Calculated properties

MACE-MPA-0 (machine-learned potential) run on orthorhombic CaAgO₂ (Cmme), uniaxial strain ∥ [001]: -2.4% finished: strain energy = 2.558 meV per atom, axial stress under uniaxial loading (tensile positive) = -2.490 GPa
GGA-PBE run on Hg2SSe (P3m1), +1.2% biaxial strain in the (0001) plane finished: volume per atom = 29.1 Å3/atom
GGA-PBE run on monoclinic Al₂Ga₂P₃As (Pm) finished: hole effective mass (harmonic mean over directions) = 0.288 mₑ
GGA-PBE run on trigonal HfZr₂N₃ (P3̄m1) finished: volume per atom = 12.0 Å3/atom